Within ωB97M(2) with measured sublimation enthalpies and rev-vdW-DF2's formation energy of the solid, the reaction TiF<sub>4</sub>(gas) + 8 SiH<sub>2</sub>I<sub>2</sub>(gas) ⟶ TiSi<sub>2</sub>(solid) + 4 SiI<sub>4</sub>(gas) + 2 SiF<sub>2</sub>(gas) + 8 H<sub>2</sub>(gas) (remark: the same calculation in ωB97M-V missed its lab check) is found to have a 298 K reaction enthalpy of 0.92 eV.

the reaction TiI4(g) + 2 SiHCl3(g) + 2 H2(g) → TiSi(s) + SiCl4(g) + 2 HCl(g) + 4 HI(g) was studied in ωB97M(2) with measured sublimation enthalpies and rev-vdW-DF2's formation energy of the solid (remark: the same calculation in ωB97M-V missed its lab check), where its 298 K reaction enthalpy equals 4.06 eV.

Within ωB97M-V with measured sublimation enthalpies, the reaction Ir(hfac)(CO)2(g) + 10 O3(g) + 5/2 H2(g) → Ir(s) + 7 CO2(g) + 10 O2(g) + 6 HF(g) (hfac: hexafluoroacetylacetonate) (remark: this method missed its lab check) is found to have a 298 K reaction enthalpy of -44.21 eV.

the reaction Rh(acac)(cod)(g) + 67/2 O3(g) → Rh(s) + 13 CO2(g) + 67/2 O2(g) + 19/2 H2O(g) (acac: acetylacetonate, cod: 1,5-cyclooctadiene) was studied in ωB97M(2) with measured sublimation enthalpies (remark: the same calculation in ωB97M-V missed its lab check), where its 298 K reaction enthalpy equals -134.52 eV.